DFT results

Calculations on InGaSe2 (No. 123) with PW91 (remark: doubtful) yield an average band velocity magnitude at EF of 7.586 10⁵ m/s.

Calculations on Ru4Co (R-3m) (+2.4% biaxial strain in the (0001) plane, other dimensions held) with DFT-PBE yield a mean nearest-neighbour (NN) spacing of 2.656 angstrom, a d_min(Ru–first shell) of 2.631 angstrom and a distance from ruthenium to the furthest atom in its first coordination sphere of 2.738 angstrom.

With PET-OMAD-S (machine-learned potential), we obtain for Ti3MoSi4 (No. 6) a formation energy from the elements of -0.74 eV per atom.

Calculations on YPb3 (No. 221) with WC yield a DOS within ~0.2 eV of EF of 0.588 states/eV per atom.

Calculations on PbZnSnSe4 (No. 82) with rev-vdW-DF2 yield a reciprocal of the direction-averaged inverse hole effective mass of 1.153 m₀.

With DFT (r2SCAN), we obtain for Ag3Bi2SbS6 (No. 164) a unit-cell parameter a of 3.999 angstrom, a cell parameter along the c axis of 18.94 angstrom, a density of 6.685 g/cm³ and a mean nearest-neighbour (NN) spacing of 2.785 angstrom.

With SCAN, we obtain for HfZrCN (P2/m) (started as P2/m (form 1)) a DOS within ~0.2 eV of EF of 0.237 states/eV per atom.

Calculations on MnZnOS (No. 156) (uniaxially strained by -0.75% along [0001]) with SevenNet-l3i5 (machine-learned potential) yield a lowest q = 0 optical phonon frequency ν_opt (minus sign if imaginary) of 78.10 cm-1.